DFT results

| compound | system | theory | remark | result |
|---|---|---|---|---|
| gaseous Rh(allyl)(CO)2 | name: (allyl)dicarbonylrhodium | ωB97X-D3(BJ) | - | Hirshfeld charge on Rh 0.16 e; net Hirshfeld charge on the allyl ligand -0.06 e; q_Hirshfeld per CO ligand -0.05 e |
| gaseous Rh(SiH3) | name: (silyl)rhodium | ωB97X-D3(BJ) | - | Hirshfeld charge on Rh 0.20 e; net charge on the silyl ligand from Hirshfeld analysis -0.20 e; Hirshfeld spin population on the Rh atom 1.89; SiH3 group spin population (Hirshfeld) 0.11 |
| gaseous Rh(CO)3⁻ | singlet, anion of: tricarbonylrhodium | ωB97X-D3(BJ) | - | Hirshfeld charge on Rh -0.09 e; q_Hirshfeld per CO ligand -0.30 e |
| gaseous RhCp(CO)(py)⁻ | doublet, anion of: carbonyl(cyclopentadienyl)(pyridine)rhodium | ωB97X-D3(BJ) | - | Hirshfeld charge on Rh 0.26 e; Hirshfeld charge of the cyclopentadienyl ligand -0.42 e; Hirshfeld charge of the carbonyl ligand -0.24 e; Hirshfeld charge on the pyridine ligand -0.60 e; Hirshfeld spin population on the Rh atom 0.02; Cp spin population (Hirshfeld) 0.01 |
| gaseous Rh(hfac)(C2H4)⁺ | doublet, cation of: (ethylene)(hexafluoroacetylacetonato)rhodium | ωB97X-D3(BJ) | - | Hirshfeld charge on Rh 0.72 e; Hirshfeld charge on the hexafluoroacetylacetonato ligand 0.02 e; stockholder (Hirshfeld) charge on the coordinated ethene 0.26 e; Hirshfeld spin population on the Rh atom 0.97; Hirshfeld spin population on the hexafluoroacetylacetonato ligand 0.03; Hirshfeld spin population on the ethylene ligand 0.01 |
| gaseous RhHCl | name: chlorohydridorhodium | ωB97X-D3(BJ) | - | Hirshfeld charge on Rh 0.36 e; Hirshfeld charge on H -0.06 e; Hirshfeld charge on Cl -0.31 e; Hirshfeld spin population on the Rh atom 0.99; Hirshfeld spin population on the H atom -0.01; Hirshfeld spin population on the Cl atom 0.02 |
| gaseous RhHCl⁻ | triplet, anion of: chlorohydridorhodium | ωB97X-D3(BJ) | - | Hirshfeld charge on Rh -0.12 e; Hirshfeld charge on H -0.28 e; Hirshfeld charge on Cl -0.60 e; Hirshfeld spin population on the Rh atom 1.98; Hirshfeld spin population on the H atom 0.01; Hirshfeld spin population on the Cl atom 0.01 |
| gaseous RhMe2 | name: dimethylrhodium | ωB97X-D3(BJ) | - | Hirshfeld charge on Rh 0.33 e; Hirshfeld partial charge on each Me ligand -0.17 e; Hirshfeld spin population on the Rh atom 0.96; Hirshfeld spin population on each methyl ligand 0.02 |
| gaseous RhI⁻ | doublet, anion of: rhodium monoiodide | ωB97X-D3(BJ) | - | Hirshfeld charge on Rh -0.44 e; Hirshfeld charge on I -0.56 e; Hirshfeld spin population on the Rh atom 0.99; Hirshfeld spin population on the I atom 0.01 |
| gaseous Rh(acac)(CO) | name: (acetylacetonato)(carbonyl)rhodium | ωB97X-D3(BJ) | - | Hirshfeld charge on Rh 0.26 e; q_Hirshfeld(acac) -0.19 e; Hirshfeld charge of the carbonyl ligand -0.07 e |
| gaseous Rh(SiH3)(CO)4 | name: tetracarbonyl(silyl)rhodium | ωB97X-D3(BJ) | - | Hirshfeld charge on Rh 0.15 e; net charge on the silyl ligand from Hirshfeld analysis -0.10 e; minimum Hirshfeld fragment charge of one carbonyl ligand -0.02 e; most positive Hirshfeld charge on a single CO ligand 0.01 e |
| gaseous RhI | name: rhodium monoiodide | ωB97X-D3(BJ) | - | Hirshfeld charge on Rh 0.33 e; Hirshfeld charge on I -0.33 e; Hirshfeld spin population on the Rh atom 1.94; Hirshfeld spin population on the I atom 0.06 |
| gaseous Rh(acac)⁻ | doublet, anion of: (acetylacetonato)rhodium | ωB97X-D3(BJ) | a ground state's spin is unsure | Hirshfeld charge on Rh -0.35 e; q_Hirshfeld(acac) -0.65 e; Hirshfeld spin population on the Rh atom 0.96; Hirshfeld spin population on the acetylacetonato ligand 0.04 |
| gaseous Rh(NMe2) | name: (dimethylamido)rhodium | ωB97X-D3(BJ) | - | Hirshfeld charge on Rh 0.17 e; net Hirshfeld charge on the dimethylamide ligand -0.17 e; Hirshfeld spin population on the Rh atom 1.61; Hirshfeld spin pop. on NMe2 0.39 |
| gaseous Rh(acac) | name: (acetylacetonato)rhodium | ωB97X-D3(BJ) | a ground state's spin is unsure | Hirshfeld charge on Rh 0.26 e; q_Hirshfeld(acac) -0.26 e |
| gaseous RhH(CO)⁺ | doublet, cation of: carbonylhydridorhodium | ωB97X-D3(BJ) | - | Hirshfeld charge on Rh 0.75 e; Hirshfeld charge on H 0.04 e; Hirshfeld charge of the carbonyl ligand 0.21 e; Hirshfeld spin population on the Rh atom 0.98; Hirshfeld spin population on the H atom -0.01; Hirshfeld spin population on the carbonyl ligand 0.03 |
| gaseous Rh(EtCp)(cod)⁺ | doublet, cation of: (1,5-cyclooctadiene)(ethylcyclopentadienyl)rhodium | ωB97X-D3(BJ) | - | Hirshfeld charge on Rh 0.41 e; Hirshfeld charge of the ethylcyclopentadienyl group 0.26 e; Hirshfeld charge on the 1,5-cyclooctadiene ligand 0.32 e; Hirshfeld spin population on the Rh atom 0.53; Hirshfeld spin population on the ethylcyclopentadienyl ligand 0.30; Hirshfeld spin population on the 1,5-cyclooctadiene ligand 0.18 |
| gaseous Rh(CO)3(NO) | name: tricarbonyl(nitrosyl)rhodium | ωB97X-D3(BJ) | - | Hirshfeld charge on Rh 0.20 e; q_Hirshfeld per CO ligand -0.04 e; Hirshfeld charge on the nitrosyl ligand -0.08 e |
| gaseous Rh(NH3)⁺ | triplet, cation of: amminerhodium | ωB97X-D3(BJ) | - | Hirshfeld charge on Rh 0.67 e; Hirshfeld charge of the ammine ligand 0.34 e; Hirshfeld spin population on the Rh atom 1.95; NH3 Hirshfeld spin population 0.05 |
| gaseous RhCp(NMe3) | name: (cyclopentadienyl)(trimethylamine)rhodium | ωB97X-D3(BJ) | - | Hirshfeld charge on Rh 0.12 e; Hirshfeld charge of the cyclopentadienyl ligand -0.31 e; Hirshfeld charge on the trimethylamine ligand 0.19 e; Hirshfeld spin population on the Rh atom 1.57; Cp spin population (Hirshfeld) 0.34; Hirshfeld spin population on the trimethylamine ligand 0.09 |
| gaseous RhClBr2 | name: dibromochlororhodium | ωB97X-D3(BJ) | a ground state's spin is unsure | Hirshfeld charge on Rh 0.40 e; Hirshfeld charge on Cl -0.17 e; net charge on each Br atom from Hirshfeld population analysis -0.12 e |
| gaseous Rh(OH)3 | name: trihydroxorhodium | ωB97X-D3(BJ) | - | Hirshfeld charge on Rh 0.50 e; sum of the O and H Hirshfeld charges in each hydroxo ligand -0.17 e |
| gaseous RhCp(CO)(PH3)⁺ | doublet, cation of: carbonyl(cyclopentadienyl)(phosphine)rhodium | ωB97X-D3(BJ) | - | Hirshfeld charge on Rh 0.32 e; Hirshfeld charge of the cyclopentadienyl ligand 0.27 e; Hirshfeld charge of the carbonyl ligand 0.09 e; net Hirshfeld charge of the phosphine fragment 0.32 e; Hirshfeld spin population on the Rh atom 0.61; Cp spin population (Hirshfeld) 0.29 |
| gaseous Rh(CO)(CNMe)⁻ | singlet, anion of: carbonyl(methyl isocyanide)rhodium | ωB97X-D3(BJ) | - | Hirshfeld charge on Rh -0.16 e; Hirshfeld charge of the carbonyl ligand -0.41 e; Hirshfeld charge on the methyl isocyanide ligand -0.44 e |
| gaseous Rh(PF3)4 | name: tetrakis(trifluorophosphine)rhodium | ωB97X-D3(BJ) | - | Hirshfeld charge on Rh -0.04 e; Hirshfeld charge on each trifluorophosphine ligand 0.02 e; Hirshfeld spin population on the Rh atom 0.47; Hirshfeld spin population on each trifluorophosphine ligand 0.14 |
| gaseous RhCp(CO)(PF3)⁻ | doublet, anion of: carbonyl(cyclopentadienyl)(trifluorophosphine)rhodium | ωB97X-D3(BJ) | - | Hirshfeld charge on Rh 0.11 e; Hirshfeld charge of the cyclopentadienyl ligand -0.54 e; Hirshfeld charge of the carbonyl ligand -0.28 e; Hirshfeld partial charge on PF₃ -0.29 e; Hirshfeld spin population on the Rh atom 0.49; Cp spin population (Hirshfeld) 0.23 |
| gaseous RhCp(chd)⁺ | doublet, cation of: (1,3-cyclohexadiene)(cyclopentadienyl)rhodium | ωB97X-D3(BJ) | - | Hirshfeld charge on Rh 0.44 e; Hirshfeld charge of the cyclopentadienyl ligand 0.22 e; Hirshfeld charge on the 1,3-cyclohexadiene ligand 0.34 e; Hirshfeld spin population on the Rh atom 0.49; Cp spin population (Hirshfeld) 0.26; Hirshfeld spin population on the 1,3-cyclohexadiene ligand 0.25 |
| gaseous RhMeCl2⁺ | doublet, cation of: dichloro(methyl)rhodium | ωB97X-D3(BJ) | a ground state's spin is unsure | Hirshfeld charge on Rh 0.71 e; Hirshfeld fragment charge of the CH3 ligand 0.19 e; Hirshfeld q_min(Cl) 0.03 e; Hirshfeld charge of the most positive chlorine atom 0.08 e; Hirshfeld spin population on the Rh atom 0.70; sum of Hirshfeld atomic spin populations over the methyl ligand -0.02 |
| gaseous RhCp(CO)(py)⁺ | doublet, cation of: carbonyl(cyclopentadienyl)(pyridine)rhodium | ωB97X-D3(BJ) | - | Hirshfeld charge on Rh 0.37 e; Hirshfeld charge of the cyclopentadienyl ligand 0.22 e; Hirshfeld charge of the carbonyl ligand 0.07 e; Hirshfeld charge on the pyridine ligand 0.34 e; Hirshfeld spin population on the Rh atom 0.61; Cp spin population (Hirshfeld) 0.30 |
| gaseous RhCp(cod) | name: (1,5-cyclooctadiene)(cyclopentadienyl)rhodium | ωB97X-D3(BJ) | - | Hirshfeld charge on Rh 0.35 e; Hirshfeld charge of the cyclopentadienyl ligand -0.14 e; Hirshfeld charge on the 1,5-cyclooctadiene ligand -0.22 e |
| gaseous RhCp(CO)(PF3) | name: carbonyl(cyclopentadienyl)(trifluorophosphine)rhodium | ωB97X-D3(BJ) | - | Hirshfeld charge on Rh 0.16 e; Hirshfeld charge of the cyclopentadienyl ligand -0.06 e; Hirshfeld charge of the carbonyl ligand -0.07 e; Hirshfeld partial charge on PF₃ -0.03 e |
| gaseous RhF2Cl⁺ | quartet, cation of: chlorodifluororhodium | ωB97X-D3(BJ) | - | Hirshfeld charge on Rh 0.96 e; net charge on each F atom from Hirshfeld population analysis -0.12 e; Hirshfeld charge on Cl 0.28 e; Hirshfeld spin population on the Rh atom 1.77; Hirshfeld spin population on each F atom 0.29; Hirshfeld spin population on the Cl atom 0.65 |